Calculated properties

[HSE06 ΔSCF on r2SCAN+rVV10 geometries] amorphous Si₂N₂O slab with 1.7 NH₂/nm², 3.4 OH/nm² and 3.4 NH/nm² on its surface, surface N atom (bonded to 2 Si, and to O of the adsorbate; 3.4 Å below the adsorbate-free surface's top heavy atom) beside reacted O2 (split into O (on N) and O (on Si)), adsorbed at an areal density of 0.85/nm² (remark: its lab check passed, but had no case like this; one small patch, and a learned potential made the glass; the surface is metastable, as it has a lower form; other products may be lower; less sure, as electrons probably drifted into a level that the hole pulls down): binding energy Eb of the nitrogen 1s level with respect to the vacuum level of the surface without adsorbates (calibrated to one measured line) = 404.35 eV, N 1s relative binding energy (substrate line set to zero) = 2.09 eV
[PBEsol ΔSCF on r2SCAN+rVV10 geometries] clean (111) surface of nickel, N atom (in H3N2; bonded to 2 H and N, and to Ni of the surface) of the adsorbed product of the step N2H4 → NHNH2* + H* (N2H4 dissociates at a bond to H), adsorbed at an areal density of 1.20/nm² (remark: the product may have lower forms): N 1s binding energy (referenced to the Fermi level, calibrated to one measured line) = 400.35 eV
[PBEsol ΔSCF on r2SCAN+rVV10 geometries] a-InGaZnO₄ (6.9 OH/nm²), N atom (in C4H12N2Zr; bonded to 2 C and Zr, and to Ga of the surface) of the adsorbed product of the step O-H* + O-Zr(NMe2)3* → (O)2Zr(NMe2)2* + HNMe2 (earlier: Zr(NMe2)4 binds at O-H and loses NMe2 as HNMe2), adsorbed at an areal density of 0.86/nm² (remark: its lab check passed, but had no case like this; one small patch, and a learned potential made the glass; the surface is metastable, as it has a lower form; the product may have lower forms): binding energy Eb of the nitrogen 1s level with respect to the vacuum level of the surface without adsorbates (calibrated to one measured line) = 403.27 eV
[HSE06 ΔSCF on r2SCAN+rVV10 geometries] (0001) face of hexagonal-phase La₂O₃ after hydroxylation, with OH at an areal density of 10.0 nm⁻², N atom (in C6H18N3Ta; bonded to 2 C and Ta; N-C 1.44 to 1.45 Å, N-Ta 2.04 Å) of the adsorbed product of the step O-H* + O-Ta(NMe2)4* → (O)2Ta(NMe2)3* + HNMe2 (earlier: Ta(NMe2)5 binds at O-H and loses NMe2 as HNMe2), adsorbed at an areal density of 0.83/nm² (remark: its lab check passed, but had no case like this; one of several forms of this termination; the surface is metastable, as it has a lower form; the product may have lower forms; a little less sure, as it converged slowly): binding energy Eb of the nitrogen 1s level with respect to the vacuum level of the surface without adsorbates (calibrated to one measured line) = 401.25 eV
[PBEsol ΔSCF on r2SCAN+rVV10 geometries] GaN(101̄0) (clean surface), surface N atom (bonded to 3 Ga, and to O of the adsorbate; 0.1 Å below the adsorbate-free surface's top heavy atom) beside intact adsorbed O2, adsorbed at an areal density of 1.01/nm² (remark: its lab check passed, but had no case like this): binding energy Eb of the nitrogen 1s level with respect to the vacuum level of the surface without adsorbates (calibrated to one measured line) = 403.48 eV, N 1s relative binding energy (substrate line set to zero) = 1.40 eV
[PBEsol ΔSCF on r2SCAN+rVV10 geometries] bare β-Si3N4(0001), N atom (bonded to 2 C and W, and to Si of the surface; one of 2 alike) of intact adsorbed W(NtBu)2(NMe2)2, coverage 0.67 per nm² (remark: its lab check passed, but had no case like this; the surface is metastable, as it has a lower form; partly dissociated, with a bond stretched by over 18%): binding energy Eb of the nitrogen 1s level with respect to the vacuum level of the surface without adsorbates (calibrated to one measured line) = 404.95 eV, N 1s relative binding energy (substrate line set to zero) = 2.14 eV
[PBEsol ΔSCF on r2SCAN+rVV10 geometries] bare Pd(111), N atom (in NH2; bonded to 2 H, and to 2 Pd of the surface) of the adsorbed product of the step NH3 → NH2* + H* (NH3 dissociates at a bond to H), coverage 0.95 per nm² (remark: the product may have lower forms): N 1s binding energy (referenced to the Fermi level, calibrated to one measured line) = 397.88 eV
[RPBE ΔSCF on r2SCAN+rVV10 geometries] clean (110) surface of tantalum, N atom (in H3N2; bonded to 2 H and N, and to Ta of the surface) of the adsorbed product of the step N2H4 → NHNH2* + H* (N2H4 dissociates at a bond to H), adsorbed at an areal density of 0.81/nm² (remark: the product may have lower forms): N 1s binding energy (referenced to the Fermi level, calibrated to one measured line) = 400.46 eV